We ran DFT-PBEsol on cesium potassium selenide (CsKSe) [P4/nmm] and found that its hole mass (harmonic mean over directions) is 1.455 m_e, its shear modulus (Hill average) is 7.06 GPa, its Young's modulus (Hill average) is 18.49 GPa, its elastic constant C11 is 27.00 GPa and its elastic constant C12 is 6.35 GPa.

When strontium iridium aluminum silicide (Sr2Ir2AlSi) [P4mm] (under biaxial strain of -1.5% in the (001) plane) is calculated with DFT (r2SCAN), the strain normal to the (001) plane is 2.810 %.

We ran hybrid DFT (HSE06) on intermetallic MgSc2Cu [P4/mmm] and found that its formation energy is -0.18 eV/atom.

When SnZn2GePAs3 [P1] is calculated with MACE-MPA-0 (machine-learned potential), the volume is 24.1 Å³/atom.

When intermetallic RuCo2Ni2 [R-3m] is calculated with DFT (r2SCAN), the lattice constant a is 2.536 Å, the lattice constant c is 30.68 Å, the density is 9.806 g/cm³, the mean distance to the nearest neighbour is 2.481 Å, the shortest distance from Ru to its first shell of neighbours is 2.536 Å and the longest distance from Ru to its first shell of neighbours is 2.579 Å.

When intermetallic TaTiMo4 [P-3m1] is calculated with optB88-vdW, the density of states within about 0.2 eV of the Fermi level is 0.747 states/eV per atom.

When intermetallic LaAgAu3 [Imm2] is calculated with DFT (r2SCAN) (remark: doubtful: the cell and its end members may not have kept one structure), the energy of mixing from LaAu4 and LaAg4 in the I4/mmm structure is -28.83 meV/atom.

When tetragonal SrHfO3 [I4/mcm] (+1.5% biaxial strain in the (110) plane) is calculated with DFT (r2SCAN), the energy relative to the unstrained cell is 7.380 meV/atom and the mean in-plane stress, positive in tension is 5.610 GPa.

When KB2NbO6 [R-3] is calculated with DFT (r2SCAN), the static dielectric constant is 11.6.

When potassium lithium titanium selenide (K2Li2TiSe4) [C222] is calculated with DFT (r2SCAN), the density is 3.090 g/cm³, the mean distance to the nearest neighbour is 2.671 Å, the lattice constant a is 6.090 Å, the lattice constant b is 13.27 Å, the lattice constant c is 6.059 Å and the mean distance from the Se site to its 3 nearest neighbours is 2.499 Å.

We ran WC on GaCsAsH [P3m1] and found that its volume is 24.1 Å³/atom.

When strontium copper telluride (SrCu2Te2) [I4/mmm] is calculated with PET-MAD-S 1.6 (machine-learned potential) (remark: without LO-TO splitting), the highest zone-center phonon is 144 cm-1.

We ran B1WC on rubidium lithium zinc oxide (RbLiZnO2) [P3m1] (cell parameters taken from KLiZnO2) and found that its calculated smallest direct gap is 3.471 eV.

When calcium silver phosphide (CaAg4P2) [Cmmm] (under biaxial strain of -1.6% in the (001) plane) is calculated with DFT (r2SCAN), the lattice constant a is 4.071 Å, the lattice constant b is 14.84 Å, the lattice constant c is 4.190 Å, the density is 6.999 g/cm³, the mean distance to the nearest neighbour is 2.563 Å and the shortest distance from Ag to its first shell of neighbours is 2.570 Å.

We ran DFT (r2SCAN) on intermetallic W5Cr [P4/mmm] and found that its lowest optical phonon at the zone centre (negative if imaginary) is 90.56 cm⁻¹.

When In3Ga3N4Sb2 [P3m1] is calculated with DFT (r2SCAN), the volume is 18.7 Å³/atom.

We ran DFT-PBEsol on Nb4AlSiC2 [P-6m2] and found that its lowest optical phonon at the zone centre (negative if imaginary) is 96.30 cm⁻¹, its resistivity from phonons at 300 K (in the basal plane) is 10.75 μΩ cm, its resistivity from phonons at 300 K (along c) is 92.04 μΩ cm, its electron-phonon coupling constant λ is 0.241 and its electrons' mean free path at 300 K is 12.48 nm.

We ran DFT-PBEsol on intermetallic Hf4AgCu [P4/mmm] and found that its density of states within about 0.4 eV of the Fermi level is 0.576 states/eV per atom.

We ran MACE-MPA-0 (machine-learned potential) on scandium sulfide (Sc2S3) [R-3c] (under biaxial strain of -0.8% in the (11-20) plane) and found that its volume is 21.1 Å³/atom.

When potassium sodium zinc arsenide (KNaZn2As2) [P-3m1] (cell parameters taken from KNaZn2P2) is calculated with DFT (r2SCAN), the calculated band gap is 1.19 eV.

When Ga5Sb3Se3 [Pmm2] is calculated with DFT (r2SCAN) (remark: without LO-TO splitting), the highest zone-center phonon is 276 cm-1.

We ran DFT (r2SCAN) on Al4NP2Sb [P-4m2] (+0.8% biaxial strain in the (110) plane) and found that its energy relative to the unstrained cell is 1.172 meV/atom and its mean in-plane stress, positive in tension is 1.220 GPa.

We ran PBEsol+DMFT on intermetallic TaTiCo [Ima2] and found that its largest lasting moment of a d shell in the paramagnet is 0.120 μB, its largest instantaneous moment of a d shell is 1.614 μB and its mass enhancement of the quasiparticles is 1.151.

When K3Br2ClF6 [C2/m] is calculated with RS-DDH, the calculated band gap is 7.33 eV.

We ran hybrid DFT (HSE06) on L10 CuAu [P4/mmm] (uniaxial strain ∥ [100]: -1%) and found that its density of states within about 0.2 eV of the Fermi level is 0.188 states/eV per atom, its mean Fermi velocity is 13.41 10⁵ m/s, its energy relative to the unstrained cell is 0.820 meV/atom and its uniaxial stress, positive in tension is -1.991 GPa.

When ScIn2AlN4 [C2/m] is calculated with DD-r2SCANH, the calculated smallest direct gap is 3.192 eV.

When Na5NCl2 [R-3m] is calculated with PET-MAD-S 1.6 (machine-learned potential), the elastic constant C44 is 15.41 GPa, the Poisson's ratio (Hill average) is 0.233, the longitudinal speed of sound in a polycrystal is 4.823 km/s, the transverse speed of sound in a polycrystal is 2.846 km/s and the elastic Debye temperature is 341.4 K.

We ran MACE-MPA-0 (machine-learned potential) on Cs3AuBr2 [I4/mmm] and found that its formation energy is -1.39 eV/atom.

When intermetallic NbFe4Au [F-43m] is calculated with DFT (r2SCAN), the magnetic moment is 1.44 μB/atom.

We ran HISS on intermetallic Ca2Au [Cmce] (uniaxial strain ∥ [100]: +0.5%) and found that its calculated band gap is 0.00 eV.

We ran PET-MAD-S 1.6+D3(BJ) (machine-learned potential) on Al6N5P [P31m] and found that its lowest optical phonon at the zone centre (negative if imaginary) is 214.7 cm⁻¹, its mean lattice thermal conductivity at 300 K is 74.24 W/(m K), its lattice thermal conductivity across the c axis at 300 K is 72.91 W/(m K), its lattice thermal conductivity along the c axis at 300 K is 76.91 W/(m K) and its mean lattice thermal conductivity at 300 K with a single isotope of each element is 74.27 W/(m K).

We ran DFT-PBEsol on In3Cd3P3SeS2 [Cm] and found that its electron effective mass is 0.06 m_e.